DFT results

| formula | space group | case | method | remark | result |
|---|---|---|---|---|---|
| Hg3As2Cl2 | P-1 | arsenic-site sulfur, on 1 of 10 sublattice sites | HSE06+D3(BJ) | doubtful | calculated widest gap near the Fermi level 0.393 eV |
| Ba3HfTi2O9 | P-3m1 | titanium-site nickel, on 1 of 4 sublattice sites | HSE06 | - | calculated widest gap near the Fermi level 2.525 eV; calculated gap between filled and empty levels 2.525 eV |
| Sc2Zn2O5 | R3m | scandium-site yttrium (5-fold site), on 1 of 8 sublattice sites | HSE06 | - | calculated widest gap near the Fermi level 4.052 eV; calculated gap between filled and empty levels 4.052 eV |
| RbScGeBr6 | P312 | scandium-site titanium, on 1 of 6 sublattice sites | DD-RSH-CAM | doubtful | calculated widest gap near the Fermi level 4.604 eV |
| WAlO4 | C2/m | aluminum-site zirconium, on 1 of 6 sublattice sites | r2SCAN+rVV10 | doubtful: the cell's symmetry or starting geometry may have kept it from a lower structure | calculated widest gap near the Fermi level 0.737 eV; calculated gap between filled and empty levels 0.000 eV |
| In3Zn2Ga10P15 | P1 | far pair | r2SCAN+D3(BJ) | - | calculated widest gap near the Fermi level 1.839 eV; calculated gap between filled and empty levels 0.000 eV |
| LiInSi2O6 pyroxene | - | indium-site tin, on 1 of 4 sublattice sites | HSE06 | - | calculated widest gap near the Fermi level 3.472 eV; calculated gap between filled and empty levels 1.060 eV; net spin moment of the cell 1 μB; largest spin moment on one atom 0.430 μB |
| Ac2MnO2Se2 | P-1 | - | HSE06 | - | calculated widest gap near the Fermi level 2.990 eV; calculated gap between filled and empty levels 2.990 eV; largest spin moment on one atom 4.240 μB |
| Mg3BN3 | P63/mmc | Zn substituting for Mg (4-fold site), 4.17% Zn | GW (G0W0@r2SCAN) | - | calculated widest gap near the Fermi level 2.961 eV; calculated gap between filled and empty levels 2.961 eV |
| Cd5ZnSe5Te | Pmm2 | neutral selenium vacancy defect (site 4 of 5), simulation box of 24 atoms | DD-RSH-CAM | - | calculated widest gap near the Fermi level 1.776 eV; calculated gap between filled and empty levels 1.776 eV |
| SrAl2Ge2O8 | P-3 | N substituting for O (2-fold site), 1 in 24 | DD-PBE0 | doubtful: the run may have ended in a false, metastable or unconverged electronic or spin state | calculated widest gap near the Fermi level 3.409 eV; calculated gap between filled and empty levels 0.000 eV; largest spin moment on one atom 0.721 μB |
| HBiSe2O6 | - | isolated sheet | HISS | - | calculated widest gap near the Fermi level 5.820 eV; calculated gap between filled and empty levels 5.820 eV |
| La3MnGaS7 | P6_3 | neutral interstitial hydrogen, simulation box of 24 atoms | HSEsol | not the ground state | calculated widest gap near the Fermi level 1.912 eV; calculated gap between filled and empty levels 0.100 eV; net spin moment of the cell 9 μB; largest spin moment on one atom 4.342 μB |
| Pb7F12Cl2 | P-6 | - | PBEsol | - | calculated widest gap near the Fermi level 4.099 eV; calculated gap between filled and empty levels 4.099 eV |
| Li2BaSrSb2 | P-3m1 | - | HSE06 | - | calculated widest gap near the Fermi level 1.209 eV; calculated gap between filled and empty levels 1.209 eV |
| CaIn2Te4 | Cccm | Br substituting for Te (site 2 of 2), 1 in 16 | HSE06 | - | calculated widest gap near the Fermi level 1.035 eV; calculated gap between filled and empty levels 0.000 eV |